Compound; Case; Method; Remark; Result
surface reaction cyclo[CH2CH2CHCHCH2CHCHCH](ads) → cyclo[CCHCH2CH2CHCHCH2CH](ads) + H(ads) on Pt(111); -; rev-vdW-DF2; -; "C-H distance in the transition state (breaking bond) 1.58 Å; magnitude of the transition state's imaginary frequency (rigid slab) 809 cm-1; net Bader charge on the adsorbate in the transition state 0.20 e; zero-point correction to the forward barrier -0.15 eV"
gaseous VCl3(NHtBu); name: (tert-butylamido)trichlorovanadium; r²SCAN-D4//ωB97X-D3(BJ); "not checked against measurements; the double hybrid and the other functionals disagree"; vertical ionization energy 8.05 eV
Si(100)-(2×1) with one NH2 and one H on each dimer, all NH2 on the same side of the dimer row; recoil ejection of Si from the surface, outward normal recoil of Si (4 Si-Si surface bonds, depth 3.49 Å below the top atom), cell area 1.18 nm², 0 K; r²SCAN molecular dynamics; "this method missed its lab check on differences between elements' cohesive energies; it passes close to another atom"; "threshold recoil energy 12.8 eV; ratio of the threshold recoil energy to the frozen-atom removal energy 1.44"
non-crystalline Si2N2O with functional groups at areal densities of 1.7 nm⁻² (NH2), 3.4 nm⁻² (OH) and 3.4 nm⁻² (NH); etch step (*N)(*O)2Si(NH2) + H2O(g) → (*N)(*O)2Si(OH) + NH3(g) (H2O replacing NH2), reacting Si: initial d(Si-O) = 1.63, 1.64 Å, d(Si-N) = 1.71, 1.72 Å, 1.71 Å bond broken, 1.18 nm² supercell; RPBE//r²SCAN+rVV10; "r2SCAN+rVV10 missed its lab check on barriers; its edge-sharing tetrahedra may be unusually reactive; one patch of a glass that a learned potential made; one site of one small amorphous model; the surface is metastable, as it has a lower form"; "activation barrier (from the adsorbed state) 1.26 eV; transition-state energy (relative to the separated reactants) 0.98 eV; reverse barrier (from the adsorbed products) 1.48 eV"
bare monoclinic HfO2(001); F atom (bonded to 2 Hf of the surface) of reacted MoF6 (split into F4Mo (on Hf and O) and 2 × F (on Hf)), coverage 0.95 per nm²; r²SCAN ΔSCF on r²SCAN+rVV10 geometries; "not checked against measurements; the surface is metastable, as it has a lower form; other products may be lower"; "core-level F 1s binding-energy shift (relative to F bonded to Mo in gaseous MoF6) -2.90 eV; initial-state part of the F 1s shift (relative to F bonded to Mo in gaseous MoF6) -2.04 eV; final-state (screening) part of the F 1s shift (relative to F bonded to Mo in gaseous MoF6) -0.86 eV"
gaseous SiMe3(hfac); name: (hexafluoroacetylacetonato)trimethylsilane; binary-encounter-Bethe (BEB) theory on G0W0 levels//ωB97X-D3(BJ); not checked against measurements; "electron-impact ionization rate coefficient (Maxwellian electrons, kT = 2 eV) 3e-16 m³/s; electron-impact ionization rate coefficient (Maxwellian electrons, kT = 3 eV) 3.1e-15 m³/s; electron-impact ionization rate coefficient (Maxwellian electrons, kT = 5 eV) 2.5e-14 m³/s; electron-impact ionization rate coefficient (Maxwellian electrons, kT = 10 eV) 1.6e-13 m³/s"
Hf-O bond cleavage in the Hf(OH)3-OAl(OH)2(H2O) cluster model of doped or mixed HfO2 by H3PO4 in aqueous solution; 3 additional explicit waters, etchant concentration 1 mol/L, via initial coordination of the entering group to the metal; PBE0-D3(BJ)/SMD//B3LYP-D4; "this method missed its lab check; includes the metal's uptake of water; the metal may hold too few waters; forms with a further bridge, which can be much lower, were left out"; "Gibbs energy of the reactant complex relative to the separated reactants (25 °C) -86.5 kJ/mol; Gibbs energy of the first transition state relative to the separated reactants (Hf-O forms, 25 °C) -56.4 kJ/mol; Gibbs energy of the intermediate relative to the separated reactants (with the bond whole and a new group other than water on the metal, 25 °C) -111.9 kJ/mol; Gibbs energy of the second transition state relative to the separated reactants (Hf-O breaks, 25 °C) -72.3 kJ/mol; Gibbs energy of the product complex relative to the separated reactants (25 °C) -114.5 kJ/mol"
substitutional nitrogen impurity (N_O) in an amorphous oxide of Ga and Zn in the atomic ratio 5:1; for EF at the conduction band minimum and ½N2 and ½O2 reservoirs, at the oxygen site formerly bound to gallium at 1.84, 1.86 and 2.01 Å; HSE06 (relaxed in HSE06); "a learned potential made the glass; not checked against measurements, and a related check on crystals missed; one site in one model; may include the glass's own relaxation"; "formation energy (charge 0) 4.56 eV; formation energy (charge -1) 3.34 eV"